DFT results

- amorphous SiO₂ with 4.1 OH per 100 Å² of surface, reaction O-H* + Hf(NMe2)4 → O-Hf(NMe2)3* + HNMe2 (Hf(NMe2)4 = tetrakis(dimethylamido)hafnium) at a full inhibitor layer of butanoic acid (bound by nPrCOOH + OH* → C4H7O2* + H2O; 3.4 per nm²), 1.45 nm² cell: ωB97M-V//r²SCAN+rVV10 (remark: not checked against measurements; an unconfirmed saddle; one patch of a glass that a learned potential made; the slab has a lower form) TS energy relative to separated reactants 0.14 eV, surface reaction barrier starting from the adsorbed state 1.11 eV
- a-Si₃N₄ slab terminated by NH₂ (4.3 nm⁻²) and NH (4.3 nm⁻²), reaction N-H* + MoO2Cl2 → N-MoO2Cl* + HCl at a full inhibitor layer of phenol (bound by phenol → C6H5O* + H*; 1.7 per nm²), less one molecule per cell,, 1.16 nm² cell: r²SCAN+rVV10 (remark: not checked against measurements; its edge-sharing tetrahedra may be unusually reactive; one patch of a glass that a learned potential made; the slab has a lower form) TS energy relative to separated reactants -0.53 eV, surface reaction barrier starting from the adsorbed state 0.92 eV, reaction energy including product desorption, relative to the separated reactants -0.30 eV
- bare Ru(0001) slab, reaction Ru(EtCp)(NC4H4) → Ru(EtCp)* + NC4H4* (Ru(EtCp)(NC4H4) = (ethylcyclopentadienyl)(pyrrolyl)ruthenium) at a full inhibitor layer of bis(dimethylamino)dimethylsilane (bound by SiMe2(NMe2)2 → SiC6H17N2* + ½ H2; 1.9 per nm²), less one molecule per cell,, 1.57 nm² cell: rev-vdW-DF2//r²SCAN+rVV10 (remark: not checked against measurements; an unconfirmed saddle) TS energy relative to separated reactants -0.01 eV, surface reaction barrier starting from the adsorbed state 1.29 eV, shift of the transition-state energy by the inhibitor, inhibited less uninhibited surface, each at its best site 3.15 eV